| compound | symmetry | method | remark | energy of formation [eV/atom] | lab value |
|---|---|---|---|---|---|
| Sc5As4S | I4/m | r2SCAN+SOC | doubtful: it includes the strain energy of another functional's geometry | -1.75 | - |
| AgCu6 | R-3 | PBEsol | - | 0.06 | - |
| Au6AgIn3 | P21/m | r2SCAN | - | -0.17 | - |
| Hf3Zr2Mn | Cmmm | r2SCAN | - | 0.01 | - |
| Hf2N | P-3m1 | MACE-MPA-0 (machine-learned potential) | - | -1.29 | - |
| Ta2Re4W | C2/m | PET-OMAD-S (machine-learned potential) | - | -0.08 | - |
| Ge3Sn4Si | I-42m | rSCAN | doubtful: it includes the strain energy of another functional's geometry | 0.06 | - |
| hexagonal Be3N2 | - | PET-OMat-S (machine-learned potential) | - | -1.10 | formation enthalpy = -571.1 kJ/mol, or -1.184 eV/atom (hexagonal, 298.15 K) |
| NiSe | P63/m | MACE-MPA-0 (machine-learned potential) | - | -0.24 | NiSe (phase not stated): formation enthalpy = -74.9 kJ/mol (298 K) |
| BaRh2GeP | I4mm | vdW-DF3-opt1 | doubtful: it includes the strain energy of another functional's geometry | -0.91 | - |
| RhPt2Bi4 | C2/m | PET-MAD-S 1.6 (machine-learned potential) | - | -0.24 | - |
| Ta3Ti3WCo5 | Imm2 | r2SCAN | doubtful: it includes the strain energy of another functional's geometry | -0.23 | - |